Simulation summary

Pd₅Au (space group Cmmm), (010) slab, t_film = 11.7 Å
functional: WC
work function: 5.12 eV